Calculated properties

Q: What does MACE-MPA-0 (machine-learned potential) give for CaZn2O3 in Immm?
A: The average volume per atom is 12.0 Å3/atom.